First-principles data

bare GaN film surface, (10-10) orientation, reaction MoO2Cl2 → MoO2Cl* + Cl* (dissociative adsorption), 0.99 nm² cell
functional: HSE06-D3(BJ)//r2SCAN+rVV10
remark: r2SCAN+rVV10 missed its lab check on barriers; a higher saddle may lie on the way; the saddle covers only a later part of the step; the saddle covers only part of the step; the saddle may be that of another motion
energy barrier of the reverse step: 0.32 eV

α-cristobalite SiO2(101) surface with 4.9 single silanols/nm², etch step (*O)SiF3 + HCl(g) + NH3(g) → *OH + NH3(g) + SiClF3(g) (HCl breaking the last Si-O back bond, with NH3 as the proton's relay; once the site has reacted with 2 HF), 1.63 nm² cell
functional: HSE06-D3(BJ)//r2SCAN+rVV10
remark: r2SCAN+rVV10 missed its lab check on barriers; a higher saddle may lie on the way; the saddle covers only a later part of the step; the saddle covers only part of the step
reverse barrier height (from an intermediate state): 0.47 eV

O3≡Si• dangling bond near the SiO2/Si0.75Ge0.25(110) interface, with the Si0.75Ge0.25 pseudomorphically strained to Si, 4.3 Å into the amorphous SiO2 from interface 2, total charge 0, reaction: Si• + H2S → Si-SH + H
functional: r²SCAN
remark: one path at one site in one model; the bonds that change differ from those named; an end point may not be fully relaxed; may include a change elsewhere in the stack; only one step of a longer route, starting from an intermediate; not checked against measurements
ETS − EFS: 0.32 eV

hydroxylated wz-ZnO(0001) with 5.6 bridging OH per nm², etch step *Zn + *OH + HF(g) + NH3(g) → *Zn-F + H2O(g) + NH3(g) (HF turning OH into H2O, with NH3 as the proton's relay), 1.08 nm² cell
functional: RPBE//r2SCAN+rVV10
remark: not checked against measurements; a higher saddle may lie on the way; a lower path may exist; the polar slab has an unscreened field; the saddle covers only a later part of the step; the saddle covers only part of the step
reverse activation energy relative to the adsorbed products: 0.36 eV

dimerized Ge(100)-(2×1) with one terminal Ge-Cl bond per dimer atom, etch step (*Ge)2(*GeCl)GeCl + H2O(g) + H2O(g) → (*Ge)2(*GeCl)Ge(OH) + HCl(g) + H2O(g) (H2O replacing Cl, with a second H2O as the proton's relay), 1.28 nm² cell
functional: HSE06-D3(BJ)//r2SCAN+rVV10 with a CCSD(T) cluster correction
remark: r2SCAN+rVV10 missed its lab check on barriers; a higher saddle may lie on the way; a lower path may exist; the saddle may be that of another motion
reverse activation energy relative to the adsorbed products: 0.19 eV

amorphous Si2N2O with 1.7 NH2, 3.4 OH and 3.4 NH per nm², etch step (*N)(*O)2SiF + HF(g) + NH3(g) → (*N)(*O)SiF2 + *OH + NH3(g) (HF breaking the Si-O back bond, with NH3 as the proton's relay), at the Si that starts bonded to F at 1.59, O at 1.62, O at 1.62 and N at 1.70 Å, whose 1.62 Å bond breaks, 1.18 nm² cell
functional: rev-vdW-DF2//r2SCAN+rVV10
remark: r2SCAN+rVV10 missed its lab check on barriers; a higher saddle may lie on the way; its edge-sharing tetrahedra may be unusually reactive; one patch of a glass that a learned potential made; one site of one small amorphous model; the saddle covers only a later part of the step; the saddle covers only part of the step; the surface is metastable, as it has a lower form
reverse activation energy relative to the adsorbed products: 0.34 eV

an N vacancy near the interface of Al2O3 on Al0.25Ga0.75N(0001), 0.9 Å into the Al0.25Ga0.75N from interface 2, the N face, (000-1), of Al0.25Ga0.75N against Al2O3, total charge +2, reaction: H in the N vacancy → the vacancy + H on a nearby anion
functional: HISS
remark: one path at one site in one model; the products have a lower arrangement; not checked against measurements
ETS − EFS: 0.43 eV
EFS − EIS: 1.70 eV

an In dangling bond (backed by two As and two O) near the interface of Al2O3 on In-terminated InAs(001), 1.0 Å into the InAs from interface 1, the upper cation-terminated (001) face of InAs against Al2O3, total charge 0, reaction: In• + H2O → In-OH + H
functional: r²SCAN
remark: one path at one site in one model; the released atom ends up bonded, not free; the climb out of an intermediate well exceeds this barrier; more than one step, with one saddle converged; not checked against measurements
ETS − EFS: 0.04 eV

InP(110) (clean surface), etch step *In + *PH2 + HF(g) → *In-F + PH3(g) (HF turning PH2 into PH3; once the site has reacted with 2 HF), 1.47 nm² cell
functional: HSE06-D3(BJ)//r2SCAN+rVV10
remark: not checked against measurements; a higher saddle may lie on the way; the saddle covers only a later part of the step; the saddle covers only part of the step
reverse activation energy relative to the adsorbed products: 0.59 eV

clean (110) surface of Ta, reaction C5H5* + H* → CpH (ligand's removal by adsorbed hydrogen; following CpH → C5H5* + H*), 1.23 nm² cell
functional: rev-vdW-DF2//r2SCAN+rVV10
remark: not checked against measurements; its electronic state is in doubt
reverse activation energy from the adsorbed products: 0.15 eV

clean AlN(10-10) surface, reaction GaCl3(g) → GaCl2* + Cl* (dissociative adsorption; GaCl2 goes to the N atom and Cl to the Al atom) at two bonded surface atoms (bare Al and bare N), 1.23 nm² cell
functional: ωB97M-V//r2SCAN+rVV10
remark: r2SCAN+rVV10 missed its lab check on barriers; a higher saddle may lie on the way; the saddle covers only a later part of the step; the saddle covers only part of the step; the saddle may be that of another motion
energy barrier of the reverse step: 0.26 eV

As dangling bond (back-bonded to two Ga and one In) near the Al2O3/In0.5Ga0.5As(110) interface, 1.0 Å into the In0.5Ga0.5As from interface 1, the upper (110) face of In0.5Ga0.5As against Al2O3, total charge 0, reaction: As• + NH3 → As-NH2 + H
functional: r2SCAN+rVV10
remark: one path at one site in one model; the released atom ends up bonded, not free; an end point may not be fully relaxed; more than one step, with one saddle converged; not checked against measurements
ETS − EFS: 0.83 eV

a regular Al-O bond near the interface of amorphous Al2O3 on monolayer MoS2, 2.1 Å into the amorphous Al2O3 from interface 1, total charge 0, reaction: Al-O + H2 → Al-H + H-O
functional: HSE06+D3(BJ)
remark: one path at one site in one model; may include a change elsewhere in the stack; the end differs between HSE06 and r2SCAN; not checked against measurements
ETS − EFS: 1.39 eV
EFS − EIS: 0.23 eV

unsaturated bond on three-coordinate Si (nearest neighbors Ge, O and Si) near the boundary between SiO2 and the (001) face of Si0.5Ge0.5 strained to the lattice parameter of Si, 0.7 Å into the Si0.5Ge0.5 from interface 2, total charge 0, reaction: Si-H + HF → Si-F + H2
functional: r²SCAN
remark: one path at one site in one model; the products have a lower arrangement; not checked against measurements
ETS − EFS: 1.64 eV
EFS − EIS: -0.44 eV

β-Si3N4(0001) with 6.0 NH2 and 6.0 NH per nm², etch step (*N)2(*NH)ZrF + HF(g) + H2O(g) → (*N)2ZrF2···*NH2 + H2O(g) (HF adding across the Zr-N back bond (to *NH), with H2O as the proton's relay; Zr in place of the reacting Si atom; the site also has a dative bond to *NH), 1.50 nm² cell
functional: RPBE//r2SCAN+rVV10
remark: r2SCAN+rVV10 missed its lab check on barriers
reverse barrier height (from an intermediate state): 1.05 eV

a Si dangling bond (backed by three Si) near the interface of HfSiO4 on Si(001), 0.5 Å into the Si from interface 2, the lower (001) face of Si against HfSiO4, total charge +1, reaction: Si-H → bare Si + H in a nearby bond
functional: HISS
remark: one path at one site in one model; the same calculation in HSE06 missed its lab check
ETS − EFS: 0.66 eV